Computed values

## monoclinic ZrO₂, complex of a Cl-on-O substitution and an O-site vacancy, charge +2, spin 1/2, on the O site with 3 Zr at a mean 2.09 Å and the O site with 3 Zr at a mean 2.09 Å, about C1 symmetry, nucleus: Zr with 5 O at 2.02 to 2.14 Å and 1 Cl at 2.43 Å, 3.61 Å from the atom with the most spin
r²SCAN on HSE06 geometries results
remark: not checked against measurements; the sign means little, as η is near 1
e²qQ/h (⁹¹Zr): 51.4 MHz